α-AlF3 (R-3c), La on Al's site | HSE06 (remark: less sure for a partly filled d or f shell; a charge may not be stable; the carriers may be the host's own; the host's gap may be too narrow) | (2+/+) level relative to the valence band maximum 0.46 eV | (2+/+) level's depth below the conduction band minimum 10.07 eV
a-InGaZnO (In:Ga:Zn = 3:1:1), Zn atom (neighbours O at 1.91, 1.94 and 2.01 Å; H at 1.70 Å; nearest metal Zn at 2.97 Å; 1.7 Å from the defect) at interstitial H (charge -1; as H on metal; nearest metals Zn at 1.7 Å, In at 1.9 Å, Zn at 2.3 Å, In at 2.7 Å and In at 3.3 Å) | r2SCAN (remark: not checked against measurements; a learned potential made the glass; usually not the lowest form at this charge; includes a lasting rearrangement of the glass; without the cell's charged background, about 0.2 eV higher per unit of positive charge; with the core hole its sign may differ) | initial-state Zn 1s core-level binding energy shift relative to the Zn average in the defect-free film 0.24 eV | initial-state zinc 1s core-electron binding energy minus that of the same atom without the defect -0.18 eV
surface reaction CH₂C(O)CHC(CH₂)O_ads → CH₂CCHC(CH₂)O_ads + O_ads on single-crystal Mo(111) | harmonic transition-state theory on optB88-vdW//rev-vdW-DF2 (remark: the same calculation in rev-vdW-DF2 missed its lab check on barriers) | log10(k1/s⁻¹), forward step, T = 200 °C 5.5 | log10(k1/s⁻¹), forward step, T = 300 °C 6.9 | log10(k1/s⁻¹), forward step, T = 400 °C 7.8 | log10 of the site-normalized backward rate constant in s⁻¹ at unit coverages, 300 °C -1.3
initially bare Cu(110), after adsorbing 8.4 O per nm², reaction 1/2 O2(g) → O(surface), 0.72 nm² cell | rev-vdW-DF2//r2SCAN+rVV10 (remark: r2SCAN+rVV10 missed its lab check; a rebuilt layer, which a real surface needn't reach) | mean energy change of the reaction on going from zero to this coverage -1.87 eV | average reaction energy from 5.6 per nm² to this coverage -1.70 eV
amorphous Si3N4 with 4.3 NH2 and 4.3 NH per nm², reaction [C4H11N]* + MoO2Cl2 → [C4H11N]·MoO2Cl2 at a full inhibitor layer of butylamine (bound by BuNH2 → C4H11N*; 1.7 per nm²), 1.16 nm² cell | HSE06-D3(BJ)//r2SCAN+rVV10 (remark: not checked against measurements; an unconfirmed saddle; its edge-sharing tetrahedra may be unusually reactive; one patch of a glass that a learned potential made; the slab has a lower form) | transition-state energy relative to the separated reactants -1.23 eV | activation energy from the adsorbed state 0.73 eV
intermetallic NiAl (Pm3̄m), Al vacancy at an APB lying on the (112) plane, with a shift of 1/2[11-1] | r2SCAN (remark: not checked against measurements; may be too low, as whole planes slid) | E_seg at the site nearest the fault plane, negative for binding -0.912 eV
bare rutile TiO2(110), ordered monolayer of the phosphonic acid C8H19O3P (R-PO(OH)2 → RPO3H* + H*, R = octyl, H* on a surface anion), 5.23 molecules per nm², 2 per cell | rev-vdW-DF2 (remark: this kind of calculation missed its lab check; sensitive to the slab's thickness; such changes were mostly too negative; not every molecule is bonded to the surface; protons moved, so the layer isn't quite the equation's product) | work function change upon coating (vacuum level shift, no band bending) -1.15 eV
Y-O bond scission by aqueous HF₂⁻ in Y(OH)₂(H₂O)-OSi(OH)₃ (a model cluster for Y silicate), 3 further explicit waters, etchant at 1 mol/L, a path on which the metal first binds the new group | ωB97M-V/C-PCM//B3LYP-D4 (remark: this method missed its lab check; includes the metal's uptake of water; the metal may hold too few waters; forms with a further bridge, which can be much lower, were left out) | Gibbs energy change ΔG for forming the prereaction complex from the separated reactants at 25 °C -101.9 kJ/mol | ΔG_TS1 relative to the sum of the isolated reactants (Y–F bond making, T = 25 °C) -97.1 kJ/mol | free energy of intermediate 1 (bond not yet cleaved, new ligand other than water bound to the metal) at 25 °C with respect to the separated reactants -135.7 kJ/mol | Gibbs energy of the Y–F bond-forming transition state (TS2) at 25 °C measured from the reactants at infinite separation -97.5 kJ/mol | relative Gibbs energy ΔG of INT2 (bond uncleaved, incoming non-water group bound to the metal, 25 °C, separated reactants as zero) -155.7 kJ/mol | Gibbs free energy of TS3 (2 H transfers) relative to the separated reactants at 25 °C -135.8 kJ/mol
OH-terminated amorphous Ta₂O₅ (4.7 OH nm⁻²), MoO2Cl2 adsorbed on a full inhibitor layer of (dimethylamino)trimethylsilane (bound by SiMe3(NMe2) + H* → SiC3H9* + C2H7N; 3.9 per nm²), 1.27 nm² cell, gas at 10 Pa | transition-state theory on rev-vdW-DF2//r2SCAN+rVV10 (remark: not checked against measurements; one patch of a glass that a learned potential made; the slab has a lower form; with estimated vibrations) | lg θeq for molecular adsorption at 400 °C, with no reactions considered -10.7
Si(100)-(2×1), with one H on each dimer atom, band of the bend of SiH bonded to three Si (8 modes per cell) at the reacting site before the step Si-H* + RuCp2 → Si-Ru(C5H5)* + CpH, 1.2 nm² cell | PBEsol (remark: not checked against measurements) | IIR per cell (E ⊥ surface) 0.5 km/mol
one lithium atom on an unsupported 1H-WS₂ monolayer with a pair of sulfur vacancies stacked directly above one another in the two faces | HSE06+rVV10 on r2SCAN+rVV10 geometries (remark: the same calculation in r2SCAN+rVV10 missed its lab check; the path crosses beside the opening) | energy at the top of the pass-through barrier, relative to the atom far from the sheet 2.65 eV | transition-state energy of through-layer migration, adatom on the pristine layer as reference 4.07 eV
CdTe (cadmium telluride) (F4̄3m), glide on (111) with slip vector 1/2[11̄0], in the shuffle set | LDA on r2SCAN geometries (remark: not checked against measurements) | unstable stacking energy, atoms relaxed only perpendicular to the fault plane 487 mJ/m²
product complex for the gas-phase ligand-exchange reaction MoO₂F₂ + Al(C₂H₅)₃ → MoO₂(C₂H₅)F + Al(C₂H₅)₂F, singlet | ωB97M-V//ωB97X-D3(BJ) (remark: not checked against measurements) | enthalpy minus the summed enthalpies of the isolated reactants, all at 298 K -207.4 kJ/mol
bare W(110) versus amorphous Si₃N₄ with 4.3 NH₂ and 4.3 NH per nm², initial uptake of tetrakis(ethylmethylamido)hafnium after the inhibitor acetylacetone (enol) (100 Pa; a full layer wherever it stays), precursor at 10 Pa | transition-state theory on r2SCAN+rVV10 (no better than guessing on published processes) (remark: this method missed its lab check on sticking probabilities; first steps on ideal surfaces, not a film's selectivity; one patch of a glass that a learned potential made; the slab has a lower form; this approach missed its lab check on selectivity) | lg of the substrate-to-substrate uptake rate ratio, W(110) divided by Si₃N₄, T = 150 °C -23.4 | lg of the substrate-to-substrate uptake rate ratio, W(110) divided by Si₃N₄, T = 250 °C -19.6 | lg of the substrate-to-substrate uptake rate ratio, W(110) divided by Si₃N₄, T = 350 °C -16.8
InAl7N8 (Cm), C on N's site, an ordered alloy, on the 2a site with 4 Al neighbours at a mean 1.92 Å | r2SCAN with HSE06 band edges (remark: such peaks were too low in GaN; this method missed its lab check on levels) | peak emission energy Eem for electron capture at charge 0 (if radiative) 2.00 eV
one N atom replacing one O atom in amorphous In-Ga-Zn oxide (In:Ga:Zn atomic ratio 1:1:4), charge +1, as N bonded to an O, with O bonded to Zn at 1.94 Å, Ga at 2.00 Å, and N bonded to Zn at 1.91 Å, Zn at 1.93 Å, Ga at 1.95 Å | r2SCAN (remark: a learned potential made the glass) | O–N distance 1.495 Å | highest harmonic LVM wavenumber of the defect in a rigid host 861 cm-1 | q_Bader of that O -0.90 e | q_Bader of that N -0.90 e
a free-standing (011) film of 8 cation layers cut from polar orthorhombic (Pca21) HfO2, polar axis c, with 1 × (O replaced by 2 Cl) on each face per 37 Å² cell | one-shot HSE06 on r2SCAN+rVV10 orbitals and geometries (remark: not checked against measurements; it may have no barrier to the lower form; only metastable; the k-mesh can miss a band edge) | IE (positive polar face) 7.63 eV | E_vac − E_VBM at the negative polar surface 9.01 eV | electron affinity of the positive polar surface 3.29 eV | depth of the conduction band minimum below the vacuum level of the negative polar face 4.68 eV | calculated band-gap energy (counting any surface states) 4.34 eV
interstitial H in amorphous In-Ga-Zn oxide (In:Ga:Zn = 2:2:1), 168-atom sample no. 3 | r2SCAN (remark: a learned potential made the glass; not checked against measurements; the RPA puts such levels lower in energy) | (+1/-1) transition level below the conduction band minimum (most stable site for each charge state, hydride only for charge -1) -1.15 eV | defect level +1/-1 below EC (positive = below the CBM), with each charge state at its minimum-energy site -0.64 eV
alpha-quartz O₂Si, Fᵢ–N_O, charge +1, spin 1/2, about C1 symmetry, nucleus: O with 2 Si at 1.58 to 1.64 Å, 2.68 Å from the atom with the most spin | HSE06 | smallest-magnitude principal value of the ¹⁷O hyperfine tensor 1.47 MHz | ¹⁷O HFC principal value Aii (second largest in magnitude) 1.65 MHz | ¹⁷O HFC principal value Aii (greatest in magnitude) -10.4 MHz | core contribution to the ¹⁷O Fermi contact term 3.05 MHz
the gas-phase reaction Al(CH3)3 + cyclo[NHSiH2NHSiH2] → Al(NHSiH2NHSiH2CH3)(CH3)2, second reactant: a molecular model of a silazane ring of two Si; surface modeled: silicon nitride | CCSD(T)//ωB97X-D3(BJ) (remark: not checked against measurements; the new group bends back onto the metal, which a surface may not allow; a structure keeps a stray imaginary mode) | molar reaction enthalpy ΔrH at T = 298 K -166.4 kJ/mol
the reaction CH3CH2CH2CH3* → CH3CH2CH2CH2* + H* on Rh(211) | optB88-vdW//rev-vdW-DF2 (remark: the same calculation in rev-vdW-DF2 missed its lab check) | intrinsic activation energy of the surface step, from the adsorbed reactant 0.63 eV | Ea,app (from the gas-phase reactant) -0.13 eV
amorphous WO₃ with 4.1 OH/nm² (model of the native oxide on W), reaction HfCp2Cl2 → Hf(C5H5)2Cl* + Cl* (HfCp2Cl2 = dichlorobis(cyclopentadienyl)hafnium), 1.46 nm² cell, gas at 10 Pa | transition-state theory on HSE06-D3(BJ)//r2SCAN+rVV10 (remark: r2SCAN+rVV10 missed its lab check on sticking probabilities; a lower path may exist; one patch of a glass that a learned potential made; the product can fall back, so it assumes a further step that takes 1 s; with estimated vibrations) | base-10 logarithm of the per-site net rate in s⁻¹ at 150 °C, assuming no competing reactions -2.5 | base-10 logarithm of the per-site net rate in s⁻¹ at 250 °C, assuming no competing reactions -4.8 | base-10 logarithm of the per-site net rate in s⁻¹ at 350 °C, assuming no competing reactions -6.5 | base-10 logarithm of the per-site net rate in s⁻¹ at 450 °C, assuming no competing reactions -7.7
the gas-phase ion-pair formation e⁻ + AsH2(vinyl) → AsH2⁻ + C2H3⁺ + e⁻ | PBE0-D3(BJ)//ωB97X-D3(BJ) (remark: not checked against measurements) | 0 K thermochemical threshold energy 10.52 eV
gas-phase reaction Al(N(CH3)2)I2 → AlHI2 + CH3NCH2 | ωB97M(2)//PBE0-D3(BJ) (remark: the same calculation in ωB97M-V missed its lab check on main-group barriers; the saddle lies below the separated products) | enthalpy of activation at 298 K for a single step 168.5 kJ/mol
gas-phase dissociation BCl(OEt) → BCl + OEt | B2GP-PLYP-D3(BJ)//ωB97X-D3(BJ) (remark: not checked against measurements; a structure keeps a stray imaginary mode) | 0 K bond dissociation energy 4.26 eV
o-Hf₀.₅Zr₀.₅O₂ (Pca2₁, polar), (001) film at 0% biaxial strain, one quasi-random Hf16Zr16O64 cell, lowest unconstrained path found for polarization reversal in 32 formula units | HSE06 on r2SCAN+rVV10 geometries | calculated band-gap energy (at the transition state) 5.80 eV
gaseous SnF(OH)2, name: fluorodihydroxotin | ωB97M-V//ωB97X-D3(BJ) | ΔE for cation relaxation from the neutral equilibrium structure -1.03 eV | energy change of the anion on relaxation from the neutral geometry -0.77 eV
e + Hf(GeH₃)Cl₃ → GeH₃ + HfCl₃+ + 2e (dissociative ionization, gas phase) | B2GP-PLYP-D3(BJ)//ωB97X-D3(BJ) (remark: not checked against measurements) | 0 K thermochemical threshold energy 10.53 eV
amorphous In-Zn-O with In:Zn = 1:2, O atom (bonded to 1 In and 3 Zn; 3.32 Å from the defect) at an O vacancy holding one H (charge +1; as H on metal; the missing O was bonded to 4 In; nearest metals In at 1.9 Å, In at 2.2 Å, In at 2.5 Å, Zn at 2.9 Å and In at 2.9 Å) | HSE06 on r2SCAN geometries (remark: such values missed their lab check; a learned potential made the glass) | C_Q(¹⁷O) 4.03 MHz
oxidation of the Si–Si bond in the silicon cluster model Si(SiH₃)F₂-SiH₃ by ClO⁻ in aqueous solution, 3 further explicit waters, etchant at 1 mol/L, an alternative to the lowest path found, multistep oxidation | ωB97M-V/C-PCM//B3LYP-D4 (remark: this method missed its lab check) | activation free energy at 25 °C (largest rise from the reactants or any earlier minimum) 48.3 kJ/mol
Mg on Ta's site in amorphous Ta2N, mean over sites | PBEsol on r2SCAN geometries (remark: not checked against measurements; a learned potential made the glass; only 2 sites gave a value; sites were chosen for an easy hop of the host's atom) | energy barrier for hopping into an adjacent Ta vacancy 0.42 eV | ΔQ relative to Ta self-diffusion (ΔEm − Eb, vacancy mechanism, Eb > 0 for attraction) -0.59 eV
clean (011̄2) surface of Cr₂O₃, reaction Cr* + Hhfac(g) → Cr(hfac)* + H* (on O) at a top Cr atom (originally bonded to 5 O), 1.32 nm² cell | rev-vdW-DF2//r2SCAN+rVV10 (remark: not checked against measurements) | energy of reaction for ligand uptake -2.45 eV